Calculated properties

r2SCAN run on B19 AuTi (remark: doubtful) finished: E_f = -0.48 eV/atom
HSE06+D3(BJ) run on 1T-tantalum disulfide (space group P-3m1, no. 164) finished: calculated band gap = 0.00 eV
PBEsol run on Al2PtIr (space group P-3m1, no. 164), 3 + 3 superlattice finished: atomic volume = 13.9 Å³/atom
PBEsol run on InScTe2 (space group P-3m1, no. 164), 3 + 3 superlattice finished: E_f = -0.77 eV/atom